First-principles data

Compound & Symmetry & System & Theory & Remark & Result \\
\hline
Ca$_2$ZrHfO$_6$ & #225 & - & WC & - & calculated electronic band gap 3.5 eV \\
TiSiC$_2$ & #115 & - & MACE-MPA-0 (machine-learned potential) & - & volume 12 Å³/atom \\
NaLaHf$_2$O$_6$ & #38 & - & MACE-MPA-0 (machine-learned potential) & - & volume 14 Å³/atom \\
ordered Mg$_{0.6}$Cd$_{0.4}$O & #71 & +1% (001) biaxial strain & PBEsol & - & volume 11 Å³/atom \\
Sc$_5$SbSe$_9$ & - & nanosheet & LAK & doubtful & conduction band minimum below the vacuum level 4.4 eV \\
monoclinic Ge4SSeTe2 & No. 12 & - & PET-OMat-S (machine-learned potential) & - & volume 24 Å³/atom \\
La$_2$Mn$_{10}$Ni & #139 & - & PBE & - & maximum spin magnetic moment on a single atom 3.120 μ_B \\
ordered SnS$_{1.5}$Se$_{0.5}$ & #156 & +0.75% (0001) biaxial strain & PET-OMAD-S+D3(BJ) (machine-learned potential) & - & volume 22 Å³/atom \\